Computed values

According to r²SCAN+rVV10//rev-vdW-DF2, the reaction CCCHCHCHCC* + O* → CCCHCCHCC* + OH* on Ru(10-15) (remark: not checked against measurements) has a reaction energy (each species adsorbed separately) of 0.17 eV.
According to r²SCAN+rVV10, the band of the antisymmetric Ge-H stretch of GeH3 bonded to Ge (4 modes per cell) at the reacting site after the step Ge2H6(g) → GeH3* + GeH3* (at neighbouring atoms of two dimers in one row (bare Ge and bare Ge)) on otherwise H-covered Si(001)-2×1 (2.4 nm² cell) (remark: the product may have lower forms) has a harmonic wavenumber (intensity-weighted mean) of 2141 cm-1, an anharmonic wavenumber (Morse estimate) of 2063 cm-1 and a harmonic wavenumber with D in place of H of 1526 cm-1.
At the RPBE//rev-vdW-DF2 level, *MoHCl3 → *MoCl3 + *H over Mo(110) (remark: further bonds break past the saddle) shows an activation barrier from the adsorbed reactant of 0.75 eV.
According to rev-vdW-DF2//r²SCAN+rVV10, NH adsorbed on fluorinated α-Al2O3(0001), with 15.3 bridging F per nm² (coverage 0.73 per nm², intact) (remark: not checked against measurements; at best metastable, as a reacted form is lower in r2SCAN+rVV10) has an adsorption energy (negative if bound) of -0.09 eV.